Computed values

When a 2D slab of ordered Hf0.75Zr0.25S0.5Se1.5 (space group Pm, no. 6) (2 layers thick) is calculated with rVV10, the ionization energy is 5.81 eV.